{"compound": "orthorhombic Rh2CaB2", "space_group": "Fddd", "method": "r2SCAN meta-GGA", "average Ca Bader charge [e]": 1.46, "average Rh Bader charge [e]": -0.64, "average B Bader charge [e]": -0.09}
{"compound": "Cs2P3", "space_group": "Fmmm", "method": "r²SCAN+rVV10", "average Cs Bader charge [e]": 0.76, "average P Bader charge [e]": -0.50}
{"compound": "C12H20CoN6O8S2", "space_group": "C2/m", "method": "r²SCAN+rVV10", "average Co Bader charge [e]": 1.47, "average C Bader charge [e]": 0.40, "average O Bader charge [e]": -0.95, "average N Bader charge [e]": -0.94, "average H Bader charge [e]": 0.33, "average S Bader charge [e]": 0.15}
{"compound": "monoclinic C18H10F2N2O4", "space_group": "P2_1/c", "method": "r²SCAN+rVV10", "average C Bader charge [e]": 0.37, "average H Bader charge [e]": 0.21, "average O Bader charge [e]": -1.18, "average N Bader charge [e]": -1.30, "average F Bader charge [e]": -0.67}
{"compound": "Ni5Cu3", "space_group": "Cmmm", "method": "r2SCAN meta-GGA", "average Ni Bader charge [e]": -0.02, "average Cu Bader charge [e]": 0.04}
{"compound": "monoclinic CuLaSe2", "space_group": "P2_1/c", "method": "r2SCAN meta-GGA", "average La Bader charge [e]": 1.83, "average Cu Bader charge [e]": 0.34, "average Se Bader charge [e]": -1.08}
{"compound": "monoclinic BaAsSe2", "space_group": "C2", "method": "r²SCAN+rVV10", "average Ba Bader charge [e]": 1.48, "average As Bader charge [e]": 0.22, "average Se Bader charge [e]": -0.85}
{"compound": "orthorhombic TaBaN2", "space_group": "Cmce", "method": "r2SCAN meta-GGA", "average Ba Bader charge [e]": 1.38, "average Ta Bader charge [e]": 2.03, "average N Bader charge [e]": -1.70}
{"compound": "trigonal IrHfCaO6", "space_group": "P-31c", "method": "r2SCAN meta-GGA", "average Ca Bader charge [e]": 1.67, "average Hf Bader charge [e]": 2.70, "average Ir Bader charge [e]": 2.28, "average O Bader charge [e]": -1.11}
{"compound": "Ca2YIn9", "space_group": "P4/mmm", "method": "r2SCAN meta-GGA", "average Ca Bader charge [e]": 1.29, "average Y Bader charge [e]": 1.47, "average In Bader charge [e]": -0.45}
{"compound": "C14 Zn2Mg", "method": "r2SCAN meta-GGA", "average Mg Bader charge [e]": 1.56, "average Zn Bader charge [e]": -0.78}
{"compound": "monoclinic Ga2MgBr8", "space_group": "C2/c", "method": "r²SCAN+rVV10", "average Mg Bader charge [e]": 1.71, "average Ga Bader charge [e]": 1.40, "average Br Bader charge [e]": -0.56}
{"compound": "Cs2Ni3S4", "space_group": "Fmmm", "method": "r2SCAN meta-GGA", "average Cs Bader charge [e]": 0.80, "average Ni Bader charge [e]": 0.49, "average S Bader charge [e]": -0.77}
{"compound": "C36H20F8N4O8", "space_group": "P-1", "method": "r²SCAN+rVV10", "average C Bader charge [e]": 0.45, "average H Bader charge [e]": 0.22, "average O Bader charge [e]": -1.25, "average N Bader charge [e]": -1.37, "average F Bader charge [e]": -0.68}
{"compound": "Sc2Pd3In5", "space_group": "Cmc21", "method": "r2SCAN meta-GGA", "average Sc Bader charge [e]": 1.56, "average Pd Bader charge [e]": -1.20, "average In Bader charge [e]": 0.10}
{"compound": "orthorhombic Au5Ba6P", "space_group": "Immm", "method": "r2SCAN meta-GGA", "average Ba Bader charge [e]": 1.26, "average Au Bader charge [e]": -1.17, "average P Bader charge [e]": -1.73}
{"compound": "orthorhombic NiTmGe", "space_group": "Pnma", "method": "r2SCAN meta-GGA", "average Tm Bader charge [e]": 1.59, "average Ni Bader charge [e]": -0.68, "average Ge Bader charge [e]": -0.91}
{"compound": "orthorhombic Zn8PdIr2", "space_group": "Immm", "method": "r2SCAN meta-GGA", "average Ir Bader charge [e]": -1.13, "average Pd Bader charge [e]": -0.65, "average Zn Bader charge [e]": 0.36}
{"compound": "orthorhombic Pt2TmSi", "space_group": "Pnma", "method": "r2SCAN meta-GGA", "average Tm Bader charge [e]": 1.76, "average Pt Bader charge [e]": -1.24, "average Si Bader charge [e]": 0.72}
{"compound": "monoclinic PuCoSrO5", "space_group": "C2/c", "method": "r²SCAN+U", "average Sr Bader charge [e]": 1.66, "average Co Bader charge [e]": 1.39, "average Pu Bader charge [e]": 2.68, "average O Bader charge [e]": -1.15}
{"compound": "trigonal Bi2Au6Ca", "space_group": "P3m1", "method": "r2SCAN meta-GGA", "average Ca Bader charge [e]": 1.48, "average Au Bader charge [e]": -0.36, "average Bi Bader charge [e]": 0.35}
{"compound": "tetragonal ZnPt3Sr2Ge4", "space_group": "P-4m2", "method": "r2SCAN meta-GGA", "average Sr Bader charge [e]": 1.41, "average Pt Bader charge [e]": -1.16, "average Zn Bader charge [e]": 0.20, "average Ge Bader charge [e]": 0.11}
{"compound": "cubic Ir4YSr", "space_group": "F-43m", "method": "r2SCAN meta-GGA", "average Sr Bader charge [e]": 1.29, "average Y Bader charge [e]": 1.79, "average Ir Bader charge [e]": -0.77}
{"compound": "CuGaGe13Si17", "space_group": "Pm", "method": "r2SCAN meta-GGA", "average Cu Bader charge [e]": -0.31, "average Ga Bader charge [e]": 0.36, "average Ge Bader charge [e]": -0.21, "average Si Bader charge [e]": 0.16}
{"compound": "orthorhombic CoCa2F7", "space_group": "Pnma", "method": "r²SCAN+U", "average Ca Bader charge [e]": 1.71, "average Co Bader charge [e]": 2.01, "average F Bader charge [e]": -0.78}
{"compound": "hexagonal Zn3Mg3Sr", "space_group": "P6_3/m", "method": "r2SCAN meta-GGA", "average Sr Bader charge [e]": 1.26, "average Mg Bader charge [e]": 1.16, "average Zn Bader charge [e]": -1.58}
{"compound": "La2ScSi2", "space_group": "P4/mbm", "method": "r2SCAN meta-GGA", "average La Bader charge [e]": 1.20, "average Sc Bader charge [e]": 0.91, "average Si Bader charge [e]": -1.66}
{"compound": "Pr2Co2Al", "space_group": "C2/c", "method": "r2SCAN meta-GGA", "average Pr Bader charge [e]": 1.18, "average Co Bader charge [e]": -1.24, "average Al Bader charge [e]": 0.12}
{"compound": "YNiB4", "space_group": "Pbam", "method": "r2SCAN meta-GGA", "average Y Bader charge [e]": 1.79, "average Ni Bader charge [e]": 0.21, "average B Bader charge [e]": -0.50}
{"compound": "hexagonal In3Pd3Mg2", "space_group": "P6_3/mcm", "method": "r2SCAN meta-GGA", "average Mg Bader charge [e]": 1.57, "average Pd Bader charge [e]": -1.38, "average In Bader charge [e]": 0.34}
{"compound": "RbK2AcI6", "space_group": "R3", "method": "r²SCAN+rVV10", "average Rb Bader charge [e]": 0.84, "average K Bader charge [e]": 0.84, "average Ac Bader charge [e]": 2.07, "average I Bader charge [e]": -0.76}
{"compound": "tetragonal Hg3Cs4Br10", "space_group": "I4/mmm", "method": "r²SCAN+rVV10", "average Cs Bader charge [e]": 0.86, "average Hg Bader charge [e]": 0.75, "average Br Bader charge [e]": -0.57}